| formula | space group | functional | mean interband ε2 from 800 to 2500 nm |
|---|---|---|---|
| RuTiHf | Amm2 | DFT-r2SCAN | 36 |
| Zr3TaSi2 | Fmm2 | DFT-r2SCAN | 36 |